Computed values

- diffusion of B along the Mo(110)–TiN(111) coincidence boundary, TiN being Ti-terminated, 14:13 surface unit cells, twist angle 0.8°, in-plane strain in TiN of 0.2% and -2.7%: PBEsol (remark: the same calculation in r2SCAN missed its lab check; an idealized interface) segregation energy from its most stable site in bulk Mo (negative if bound) -1.87 eV
- TaCp(CO)4 adsorbed on N-terminated ε-TaN(10-11): r2SCAN+rVV10//rev-vdW-DF2 (remark: the same calculation in rev-vdW-DF2 missed its lab check on binding energies) harmonic free energy of adsorption at 10 Pa (200 °C) -2.89 eV, harmonic free energy of adsorption at 10 Pa (300 °C) -2.55 eV, harmonic free energy of adsorption at 10 Pa (400 °C) -2.23 eV
- a-In–Ga–Zn–O with cation ratio In:Ga:Zn = 5:1:3, In atom (with a share of the trapped electrons; neighbours O at 2.15, 2.18, 2.18 and 2.22 Å; nearest metal In at 2.90 Å; 1.77 Å from the defect) at an O vacancy holding one H (charge -1; as H on metal; the missing O was bonded to 4 In; nearest metals In at 1.7 Å, In at 1.8 Å, In at 2.2 Å, In at 2.4 Å and Zn at 3.2 Å): LAK ΔSCF on r2SCAN geometries (remark: not checked against measurements; a learned potential made the glass; it may ionize in a larger cell; metals trap two of the electrons, and in HSE06 such forms are almost never as stable as charge +1; without the cell's charged background, about 0.2 eV higher per unit of positive charge) core-level In 3d binding-energy shift (relative to its element's mean in the defect-free film) -0.30 eV
- HfCp(NMe2)3 adsorbed on GaN(0001), with NH2 on three in four of the top Ga atoms and NH3 on the rest, non-dissociative adsorption, θ = 0.95 nm⁻²: r2SCAN+rVV10 (remark: the slab has an unscreened polarization field) net Bader charge on the adsorbate -0.01 e, vacuum level shift on adsorption -0.09 eV
- the reactant complex of the gas-phase protolysis TaBr5 + CH3CH2OH → Ta(CH3CH2O)Br4 + HBr, singlet: ωB97X-D3(BJ) entropy at 298 K and 1 bar relative to the separated reactants -158.0 J/(mol K), total Hirshfeld charge on the first reactant's atoms -0.23 e
- cubic AlSb, point defect Gd_Al: DD-RSH-CAM (remark: spin-orbit coupling matters here, and is left out; a charge may not be stable; 4f levels left out) transition level above valence band (+2/0) 0.16 eV, transition level below conduction band (+2/0) 1.63 eV, transition level above valence band (0/-1) 1.76 eV, transition level below conduction band (0/-1) 0.04 eV
- substitutional Si on the Ru site in amorphous Ru46W28N26, averaged over sites: r2SCAN (remark: not checked against measurements; a learned potential made the glass; only 2 sites gave a value) substitution energy (against bulk Si and bulk Ru) -0.95 eV
- Si vacancy near the interface of pseudomorphic Si on Si0.75Ge0.25(001), depth 2.0 Å in Si (interface 1), site coordinated by 4 Si: HSE06 (remark: one site in one model; one charge is only metastable; a nearby site is lower; a lower state of another sort isn't counted; this method missed its lab check) transition level above valence band of Si (+1/0) 0.10 eV, transition level below conduction band of Si (+1/0) 0.88 eV
- gas-phase dissociative ionization e⁻ + AlMe(NiPr2) → AlMe⁺ + NiPr2 + 2 e⁻: CCSD(T)//ωB97X-D3(BJ) (remark: not checked against measurements) thermochemical threshold energy at 0 K 10.17 eV
- wurtzite AlN, point defect Os_Al, total magnetic moment 2 μB for q = -1 and 3 μB for q = -2: DD-r2SCAN mass-weighted displacement ΔQ between the charge states (-1/-2) 8.53 amu^½ Å, largest displacement of an atom between the charge states (-1/-2) 0.56 Å
- the reaction NH3* → NH2* + H* on Ru(0001) precovered with 1.3 cod per nm², 1.59 nm² cell, cod: 1,5-cyclooctadiene: RPBE//rev-vdW-DF2 (remark: not checked against measurements) reaction energy (each species adsorbed separately) -0.08 eV
- reaction Ni(CH2CHCH2)Cp(g) → Ni(s) + CpH(g) + 1/2 CH2CHCHCH2(g) + 1/2 C2H2(g): ωB97M-V with measured sublimation enthalpies (remark: this method missed its lab check) reaction enthalpy at 298 K 0.08 eV
- zinc-blende GaAs, C_As-Ga_As complex, charge 0, spin 1/2, about Cs symmetry, nucleus: Ga with 3 As at 2.41 to 2.48 Å and 1 Ga at 2.52 Å, 2.52 Å from the atom with the most spin, mean of 2 alike: r2SCAN on HSE06 geometries (remark: probably depends on the cell's size; the isotropic part lacks core polarization; in a test radical the isotropic part was over 25% off the all-electron value) isotropic ⁶⁹Ga hyperfine coupling a 139 MHz, axial ⁶⁹Ga hyperfine coupling b (A∥ = a + 2b) 41.9 MHz
- bare monoclinic ZrO2(-111), ordered monolayer of the carboxylic acid C7HF5O2 (R-COOH → RCOO* + H*, R = pentafluorophenyl, H* on a surface anion), 2.25 molecules per nm², 1 per cell: optB88-vdW on rev-vdW-DF2 geometries (remark: not checked against measurements) reaction energy per molecule (from the uncoated surface and the gas, negative if favourable) -2.95 eV
- tetragonal GeO2, Al_Ge-As_Ge complex, charge 0, atom: O with 1 As at 1.80 Å, 1 Al at 1.91 Å and 1 Ge at 1.93 Å, 1.8 Å from the defect: r2SCAN Bader charge of O (ground state) -1.31 e, change in the Bader charge of O (from the perfect crystal) -0.02 e
- polar orthorhombic (Pca21) HfO2 with Sr on 3.12% of the cation sites and Mo on 3.12% of the cation sites, stress-free, one quasi-random Hf30SrMoO64 cell, uniform polarization reversal with the polar and spacer layers swapping roles: PBEsol (remark: the same calculation in r2SCAN+rVV10 missed its lab check; another path to the same state is lower; real films switch at far lower fields) intrinsic coercive field from the path's steepest slope (forward) 11.6 MV/cm, intrinsic coercive field from the path's steepest slope (backward) 12.2 MV/cm